First-principles data

* amorphous oxide with a metal composition of In:Ga:Zn = 1:4:1, Ga atom (bonded to 4 O; 3.48 Å from the defect) at an O vacancy holding one H (charge +1; as H on metal; the missing O was bonded to 3 Ga; nearest metals Ga at 1.7 Å, Ga at 1.9 Å, Ga at 2.4 Å, Ga at 3.6 Å and Ga at 3.8 Å): DFT-r2SCAN (remark: not checked against measurements; a learned potential made the glass; without the cell's charged background, about 0.2 eV higher per unit of positive charge; with the core hole its sign may differ) initial-state Ga 1s binding-energy shift (relative to its element's mean in the defect-free film) -0.10 eV, initial-state Ga 1s binding-energy shift (relative to the same atom without the defect) 0.22 eV
* non-crystalline In-Ga oxide of metal composition In:Ga = 1:5, Ga atom (bonded to 4 O; 3.70 Å from the defect) at interstitial H (charge -1; as H on metal; nearest metals Ga at 1.6 Å, In at 2.1 Å, Ga at 3.0 Å, Ga at 3.0 Å and Ga at 3.3 Å): DFT-r2SCAN (remark: not checked against measurements; a learned potential made the glass; usually not the lowest form at this charge; without the cell's charged background, about 0.2 eV higher per unit of positive charge; with the core hole its sign may differ) initial-state Ga 1s binding-energy shift (relative to its element's mean in the defect-free film) -0.28 eV, initial-state Ga 1s binding-energy shift (relative to the same atom without the defect) -0.03 eV
* amorphous Ga-Zn oxide (Ga:Zn = 2:1), Ga atom (bonded to 4 O; 2.55 Å from the defect) at interstitial H (charge +1; as a hydroxyl; nearest metals Ga at 2.3 Å, Zn at 2.4 Å, Ga at 2.5 Å, Ga at 2.5 Å and Zn at 2.6 Å): DFT-r2SCAN (remark: not checked against measurements; a learned potential made the glass; without the cell's charged background, about 0.2 eV higher per unit of positive charge; with the core hole its sign may differ) initial-state Ga 1s binding-energy shift (relative to its element's mean in the defect-free film) 0.11 eV, initial-state Ga 1s binding-energy shift (relative to the same atom without the defect) 0.22 eV
* amorphous Ga-Zn oxide (Ga:Zn = 5:1), Ga atom (bonded to 4 O; 3.61 Å from the defect) at an O vacancy (charge 0; the missing O was bonded to 1 Ga and 2 Zn; nearest metals Ga at 1.5 Å, Zn at 1.6 Å, Zn at 2.5 Å, Ga at 3.2 Å and Ga at 3.5 Å): DFT-r2SCAN (remark: not checked against measurements; a learned potential made the glass; with the core hole its sign may differ) initial-state Ga 1s binding-energy shift (relative to its element's mean in the defect-free film) -0.17 eV, initial-state Ga 1s binding-energy shift (relative to the same atom without the defect) 0.10 eV
* amorphous InGaZnO4 (cooled at 3 K/ps), Ga atom (bonded to 4 O and 1 H; to 4 O without the defect; 1.95 Å from the defect) at an O vacancy with one H 2.9 Å away (charge -1; as H on metal; the missing O was bonded to 3 In; the metals nearest to the vacant site are In at 1.9 Å, In at 1.9 Å, In at 2.0 Å, Zn at 2.9 Å and Ga at 3.5 Å): DFT-r2SCAN (remark: not checked against measurements; a learned potential made the glass; metals trap two of the electrons, and in HSE06 such forms are almost never as stable as charge +1; includes a lasting rearrangement of the glass; without the cell's charged background, about 0.2 eV higher per unit of positive charge; with the core hole its sign may differ) initial-state Ga 1s binding-energy shift (relative to its element's mean in the defect-free film) 0.28 eV, initial-state Ga 1s binding-energy shift (relative to the same atom without the defect) -0.29 eV
* amorphous In-Ga oxide (In:Ga = 2:1), Ga atom (bonded to 4 O; 2.55 Å from the defect) at interstitial H (charge +1; as a hydroxyl; nearest metals In at 2.5 Å, Ga at 2.6 Å, In at 2.6 Å, Ga at 2.8 Å and In at 2.8 Å): DFT-r2SCAN (remark: not checked against measurements; a learned potential made the glass; without the cell's charged background, about 0.2 eV higher per unit of positive charge; with the core hole its sign may differ) initial-state Ga 1s binding-energy shift (relative to its element's mean in the defect-free film) 0.25 eV, initial-state Ga 1s binding-energy shift (relative to the same atom without the defect) 0.04 eV
* amorphous Ga-Zn oxide (Ga:Zn = 1:1), Ga atom (bonded to 4 O; 3.84 Å from the defect) at an O vacancy holding two H (charge 0; as two H on metals; the missing O was bonded to 2 Ga and 1 Zn; nearest metals Ga at 1.8 Å, Ga at 2.1 Å, Zn at 2.1 Å, Ga at 3.5 Å and Zn at 3.7 Å): DFT-r2SCAN (remark: not checked against measurements; a learned potential made the glass; with the core hole its sign may differ) initial-state Ga 1s binding-energy shift (relative to its element's mean in the defect-free film) -0.41 eV, initial-state Ga 1s binding-energy shift (relative to the same atom without the defect) -0.01 eV
* amorphous In-Ga-Zn oxide (In:Ga:Zn = 1:1:4), Ga atom (bonded to 4 O; 3.71 Å from the defect) at interstitial H (charge +1; as a hydroxyl; nearest metals Zn at 2.4 Å, Zn at 2.4 Å, Zn at 2.4 Å, Zn at 2.6 Å and In at 2.7 Å): DFT-r2SCAN (remark: not checked against measurements; a learned potential made the glass; includes a lasting rearrangement of the glass; without the cell's charged background, about 0.2 eV higher per unit of positive charge; with the core hole its sign may differ) initial-state Ga 1s binding-energy shift (relative to its element's mean in the defect-free film) 0.34 eV, initial-state Ga 1s binding-energy shift (relative to the same atom without the defect) 0.10 eV
* non-crystalline Ga-Zn oxide of metal composition Ga:Zn = 1:5, Ga atom (bonded to 4 O; 3.76 Å from the defect) at interstitial H (charge +1; as a hydroxyl; nearest metals Zn at 2.4 Å, Ga at 2.5 Å, Zn at 2.6 Å, Ga at 2.6 Å and Zn at 2.8 Å): DFT-r2SCAN (remark: not checked against measurements; a learned potential made the glass; without the cell's charged background, about 0.2 eV higher per unit of positive charge; with the core hole its sign may differ) initial-state Ga 1s binding-energy shift (relative to its element's mean in the defect-free film) 0.29 eV, initial-state Ga 1s binding-energy shift (relative to the same atom without the defect) 0.08 eV
* amorphous In-Ga-Zn oxide (In:Ga:Zn = 1:3:2), Ga atom (bonded to 4 O; 2.88 Å from the defect) at an O vacancy (charge 0; the missing O was bonded to 2 Ga and 1 Zn; nearest metals Ga at 1.5 Å, Ga at 1.5 Å, Zn at 2.0 Å, Ga at 2.9 Å and Zn at 3.5 Å): DFT-r2SCAN (remark: not checked against measurements; a learned potential made the glass; with the core hole its sign may differ) initial-state Ga 1s binding-energy shift (relative to its element's mean in the defect-free film) -0.01 eV, initial-state Ga 1s binding-energy shift (relative to the same atom without the defect) 0.06 eV
* amorphous Ga2O3 (a-Ga2O3), Ga atom (bonded to 4 O; 3.97 Å from the defect) at an O vacancy (charge +2; the missing O was bonded to 2 Ga; nearest metals Ga at 2.5 Å, Ga at 2.9 Å, Ga at 3.2 Å, Ga at 3.4 Å and Ga at 3.6 Å): DFT-r2SCAN (remark: not checked against measurements; a learned potential made the glass; includes a lasting rearrangement of the glass; without the cell's charged background, about 0.2 eV higher per unit of positive charge; with the core hole its sign may differ) initial-state Ga 1s binding-energy shift (relative to its element's mean in the defect-free film) 0.02 eV, initial-state Ga 1s binding-energy shift (relative to the same atom without the defect) -0.04 eV
* amorphous In-Ga oxide (In:Ga = 3:1), Ga atom (bonded to 4 O; 2.45 Å from the defect) at interstitial H (charge +1; as a hydroxyl; nearest metals Ga at 2.5 Å, In at 2.5 Å, In at 2.6 Å, In at 2.6 Å and In at 3.1 Å): DFT-r2SCAN (remark: not checked against measurements; a learned potential made the glass; without the cell's charged background, about 0.2 eV higher per unit of positive charge; with the core hole its sign may differ) initial-state Ga 1s binding-energy shift (relative to its element's mean in the defect-free film) 0.14 eV, initial-state Ga 1s binding-energy shift (relative to the same atom without the defect) -0.03 eV
* amorphous oxide with a metal composition of In:Ga:Zn = 2:3:1, Ga atom (bonded to 5 O; 3.94 Å from the defect) at an O vacancy (charge +2; the missing O was bonded to 2 In, 1 Ga and 1 Zn; nearest metals In at 2.0 Å, Zn at 2.0 Å, In at 2.4 Å, Ga at 2.6 Å and Ga at 3.6 Å): DFT-r2SCAN (remark: not checked against measurements; a learned potential made the glass; without the cell's charged background, about 0.2 eV higher per unit of positive charge; with the core hole its sign may differ) initial-state Ga 1s binding-energy shift (relative to its element's mean in the defect-free film) 0.24 eV, initial-state Ga 1s binding-energy shift (relative to the same atom without the defect) 0.15 eV
* amorphous In-Ga-Zn oxide (In:Ga:Zn = 3:2:1), Ga atom (bonded to 4 O; 3.34 Å from the defect) at interstitial H (charge +1; as a hydroxyl; nearest metals In at 2.5 Å, In at 2.5 Å, In at 2.6 Å, In at 3.1 Å and Ga at 3.3 Å): DFT-r2SCAN (remark: not checked against measurements; a learned potential made the glass; without the cell's charged background, about 0.2 eV higher per unit of positive charge; with the core hole its sign may differ) initial-state Ga 1s binding-energy shift (relative to its element's mean in the defect-free film) -0.23 eV, initial-state Ga 1s binding-energy shift (relative to the same atom without the defect) 0.02 eV
* amorphous oxide with a metal composition of In:Ga:Zn = 4:1:1, Ga atom (neighbours O at 1.80, 1.83, 1.84 and 1.96 Å; nearest metal In at 3.06 Å; 2.61 Å from the defect) at an O vacancy (charge +2; the missing O was bonded to 2 In and 1 Ga; nearest metals In at 2.5 Å, Ga at 2.6 Å, In at 2.6 Å, In at 3.2 Å and In at 3.5 Å): DFT-r2SCAN (remark: not checked against measurements; a learned potential made the glass; without the cell's charged background, about 0.2 eV higher per unit of positive charge; with the core hole its sign may differ) initial-state Ga 1s binding-energy shift (relative to its element's mean in the defect-free film) 0.31 eV, initial-state Ga 1s binding-energy shift (relative to the same atom without the defect) 0.52 eV
* non-crystalline In-Ga oxide of metal composition In:Ga = 1:1, Ga atom (with a share of the trapped electrons; neighbours O at 1.87, 2.08 and 2.11 Å; nearest metal In at 2.96 Å; 3.32 Å from the defect) at an O vacancy holding one H (charge -1; as H on metal; the missing O was bonded to 3 In and 1 Ga; nearest metals Ga at 1.9 Å, In at 2.4 Å, In at 2.6 Å, In at 2.7 Å and In at 3.1 Å): DFT-r2SCAN (remark: not checked against measurements; a learned potential made the glass; it may ionize in a larger cell; metals trap two of the electrons, and in HSE06 such forms are almost never as stable as charge +1; includes a lasting rearrangement of the glass; without the cell's charged background, about 0.2 eV higher per unit of positive charge; with the core hole its sign may differ) initial-state Ga 1s binding-energy shift (relative to its element's mean in the defect-free film) 0.01 eV, initial-state Ga 1s binding-energy shift (relative to the same atom without the defect) -0.12 eV
* amorphous oxide with a metal composition of In:Ga:Zn = 1:2:1, Ga atom (bonded to 4 O; 2.93 Å from the defect) (the lower in shift of 2 such) at an O vacancy holding one H (charge -1; as H on metal; the missing O was bonded to 2 Ga and 1 Zn; nearest metals Ga at 1.4 Å, Ga at 2.1 Å, Zn at 2.6 Å, Ga at 2.9 Å and Ga at 3.1 Å): DFT-r2SCAN (remark: not checked against measurements; a learned potential made the glass; it may ionize in a larger cell; metals trap two of the electrons, and in HSE06 such forms are almost never as stable as charge +1; without the cell's charged background, about 0.2 eV higher per unit of positive charge; with the core hole its sign may differ) initial-state Ga 1s binding-energy shift (relative to its element's mean in the defect-free film) -0.19 eV, initial-state Ga 1s binding-energy shift (relative to the same atom without the defect) -0.01 eV
* amorphous oxide with a metal composition of In:Ga:Zn = 2:1:3, Ga atom (bonded to 5 O and 1 H; to 5 O without the defect; 1.89 Å from the defect) at interstitial H (charge -1; as H on metal; nearest metals In at 1.8 Å, Ga at 1.9 Å, Zn at 2.5 Å, Zn at 3.2 Å and In at 3.3 Å): DFT-r2SCAN (remark: not checked against measurements; a learned potential made the glass; usually not the lowest form at this charge; includes a lasting rearrangement of the glass; without the cell's charged background, about 0.2 eV higher per unit of positive charge; with the core hole its sign may differ) initial-state Ga 1s binding-energy shift (relative to its element's mean in the defect-free film) -0.01 eV, initial-state Ga 1s binding-energy shift (relative to the same atom without the defect) -0.05 eV